perovskite KVF3 in Pm-3m, #221 / r²SCAN+D3(BJ)-ATM (remark: not the ground state) / computed widest gap near the Fermi level: 1.607 eV / computed gap between filled and empty levels: 1.607 eV
Ag4In in R-3m, #166, (10-11) facet, thickness t = 7.7 Å / r²SCAN+D3(BJ) / computed band gap: 0.00 eV
TiV5W6 in Immm, #71, (001) facet, thickness t = 13.0 Å / GGA-PBEsol / density of states within about 0.2 eV of the Fermi level: 0.982 states/eV per atom
MnRh4NiGa2 in P4/mmm, Fe substituting for Ni, 1 in 4 / MACE-MPA-0 (machine-learned potential) / substitution energy: -0.45 eV